{"compound": "In4PAs3", "space_group": "Amm2", "method": "PBEsol", "remark": "doubtful", "shear modulus (Hill average) [GPa]": 23.37, "Young's modulus (Hill average) [GPa]": 61.82, "Poisson's ratio (Hill average)": 0.323, "Vickers hardness (empirical estimate) [GPa]": 3.528, "longitudinal speed of sound in a polycrystal [km/s]": 4.067, "transverse speed of sound in a polycrystal [km/s]": 2.080}